First-principles data

Formula	Symmetry	System	Functional	Remark	Result
CdSiO3	C2/m	-4.5% biaxial strain in the (100) plane	MACE-MPA-0 (machine-learned potential)	-	energy relative to the unstrained cell 32.33 meV/atom; mean in-plane stress, positive in tension -6.444 GPa
rhombohedral Sn4C3Ge	R3m, #160	under biaxial strain of +1.6% in the (0001) plane	rev-vdW-DF2	-	lattice constant a 3.781 Å; lattice constant c 37.63 Å; density 6.240 g/cm³; mean distance to the nearest neighbour 2.258 Å; shortest distance from Sn to its first shell of neighbours 2.203 Å; longest distance from Sn to its first shell of neighbours 2.282 Å
zincblende SiGe	F-43m, #216	-	LDA	doubtful: it includes the strain energy of another functional's geometry	formation energy 0.01 eV per atom
rhombohedral PbHgI4	R-3m, #166	-	PBE+rVV10L	-	electron effective mass 0.50 electron masses